Within HSE06, oxygen on the nitrogen site next to a silicon vacancy (O_{N}–V_{Si}) in sinoite (Si₂N₂O) (charge -2, spin 1/2, about C1 symmetry, nucleus: O with 2 Si at 1.62 Å, part of the defect, 3.04 Å from the atom with the most spin) is found to have a principal ¹⁷O hyperfine value (smallest in size) of 1.53 MHz, a principal ¹⁷O hyperfine value (middle in size) of 2.16 MHz, a principal ¹⁷O hyperfine value (largest in size) of 2.34 MHz and a core-polarization part of the isotropic ¹⁷O hyperfine coupling of 0.01 MHz.

Within HSE06, fluorine incorporated on the oxygen sublattice (F_{O}) in cubic Y₂O₃ (Ia-3) (charge 0, spin 1/2, about C1 symmetry, nucleus: O with 4 Y at 2.21 to 2.29 Å, 2.21 Å from the atom with the most spin) (remark: this charge is never the stable one) is found to have a principal ¹⁷O hyperfine value (smallest in size) of -9.07 MHz, a principal ¹⁷O hyperfine value (middle in size) of -9.51 MHz, a principal ¹⁷O hyperfine value (largest in size) of -19.9 MHz and a core-polarization part of the isotropic ¹⁷O hyperfine coupling of 2.10 MHz.

Within HSE06, fluorine incorporated on the oxygen sublattice next to fluorine incorporated on the oxygen sublattice (F_{O}–F_{O}) in alpha-quartz SiO₂ (charge +1, spin 1/2, about C1 symmetry, nucleus: O with 2 Si at 1.58 to 1.64 Å, 3.38 Å from the atom with the most spin) (remark: this charge is never the stable one) is found to have a principal ¹⁷O hyperfine value (smallest in size) of -51.6 MHz, a principal ¹⁷O hyperfine value (middle in size) of -51.9 MHz, a principal ¹⁷O hyperfine value (largest in size) of -67.9 MHz and a core-polarization part of the isotropic ¹⁷O hyperfine coupling of 3.05 MHz.

Within HSE06, a silicon vacancy (V_{Si}) in HfSiO₄ (I4₁/amd) (charge 0, spin 1, about C1 symmetry, nucleus: O with 1 O at 1.21 Å, part of the defect and with the most spin) (remark: a lower, rearranged state exists; the state is in doubt) is found to have a principal ¹⁷O hyperfine value (smallest in size) of 56.1 MHz, a principal ¹⁷O hyperfine value (middle in size) of -94.3 MHz, a principal ¹⁷O hyperfine value (largest in size) of -102 MHz and a core-polarization part of the isotropic ¹⁷O hyperfine coupling of 83.9 MHz.

Manganese incorporated on the zinc sublattice (Mn_{Zn}) in ZnO (zinc oxide) (charge +2, spin 3/2, about Cs symmetry, nucleus: O with 1 Mn at 1.77 Å and 3 Zn at 2.13 to 2.15 Å, 1.77 Å from the atom with the most spin) was studied in HSE06, where its principal ¹⁷O hyperfine value (smallest in size) equals -7.56 MHz, its principal ¹⁷O hyperfine value (middle in size) equals -12.2 MHz, its principal ¹⁷O hyperfine value (largest in size) equals 12.9 MHz and its core-polarization part of the isotropic ¹⁷O hyperfine coupling equals -0.94 MHz.

Within HSE06, B on Hf's site in monoclinic HfO2 (P21/c) (charge 0, spin 1/2, about C1 symmetry, nucleus: O with 3 Hf at 2.05 to 2.10 Å, 2.83 Å from the atom with the most spin) is found to have a principal ¹⁷O hyperfine value (smallest in size) of -1.65 MHz, a principal ¹⁷O hyperfine value (middle in size) of -1.83 MHz, a principal ¹⁷O hyperfine value (largest in size) of -8.76 MHz and a core-polarization part of the isotropic ¹⁷O hyperfine coupling of 1.62 MHz.

Within HSE06, nitrogen incorporated on the oxygen sublattice (N_{O}) in α-quartz GeO₂ (charge 0, spin 1/2, about C1 symmetry, nucleus: O with 2 Ge at 1.74 to 1.75 Å, 3.29 Å from the atom with the most spin) is found to have a principal ¹⁷O hyperfine value (smallest in size) of -2.14 MHz, a principal ¹⁷O hyperfine value (middle in size) of -2.15 MHz, a principal ¹⁷O hyperfine value (largest in size) of -5.24 MHz and a core-polarization part of the isotropic ¹⁷O hyperfine coupling of 0.58 MHz.

Hf on In's site next to a vacancy of Zn in InGaZnO4 (P2/m) (Ga and Zn ordered in rows, charge 0, spin 1/2, on the In site with 6 O at a mean 2.19 Å, about C1 symmetry, nucleus: O with 1 Hf at 2.00 Å and 2 In at 2.11 Å, 3.06 Å from the atom with the most spin) was studied in HSE06 (remark: this charge is never the stable one), where its principal ¹⁷O hyperfine value (smallest in size) equals -2.27 MHz, its principal ¹⁷O hyperfine value (middle in size) equals -2.36 MHz, its principal ¹⁷O hyperfine value (largest in size) equals -14.8 MHz and its core-polarization part of the isotropic ¹⁷O hyperfine coupling equals 3.23 MHz.